Simulation summary

- reaction RhCp(CO)2* → RhCp(CO)* + CO* on Rh(111) precovered with 12.7 H per nm², A = 1.57 nm²: rev-vdW-DF2 transition-state Rh–C bond length for the bond being broken 2.17 Å, magnitude of the imaginary frequency at the transition state in the rigid-slab approximation 157 1/cm, net atomic Bader charges summed over the adsorbate in the transition state -0.07 e, zero-point energy contribution to the forward activation barrier -0.03 eV